First-principles data

At the HSE06 level, Rh substituting for Ta in double perovskite Sr2AlTaO6 (Fm-3m) (1 in 4) (remark: doubtful: the run may have ended in a false, metastable or unconverged electronic or spin state) shows a calculated largest spacing between adjacent energy levels near the Fermi level of 2.248 eV and a calculated energy gap between occupied and unoccupied states of 1.450 eV.
At the LDA level, C1 Ge3 Si4 (C2) shows a calculated largest spacing between adjacent energy levels near the Fermi level of 0.437 eV and a calculated energy gap between occupied and unoccupied states of 0.437 eV.
At the HSEsol level, NaCN$_4$H$_3$O (Pmma) shows a calculated largest spacing between adjacent energy levels near the Fermi level of 6.218 eV and a calculated energy gap between occupied and unoccupied states of 6.218 eV.
At the HSE06 level, calcium on the scandium site (site 2 of 2) in ordered Sc$_{0.5}$In$_{0.5}$N (P3m1) (1 in every 8 substituted) shows a calculated largest spacing between adjacent energy levels near the Fermi level of 1.718 eV, a calculated energy gap between occupied and unoccupied states of 0.000 eV, a M$_{tot}$ per cell of 1 μB and a maximum atom-resolved spin moment of 0.213 μB.